Q: What does GGA-PBE give for ZrHf2CN2 (Imm2, #44)?
A: The DOS within ~0.2 eV of EF is 0.257 states/eV per atom.

Task: estimate the GGA-PBEsol result for the (100) surface of Ti2W3 (C2/m) (12.9 Å film).
Answer: mean nearest-neighbour (NN) spacing 2.616 Å, extent of the slab's atomic coordinates along the surface normal 11.22 Å and minimum atomic pair distance r_min 2.495 Å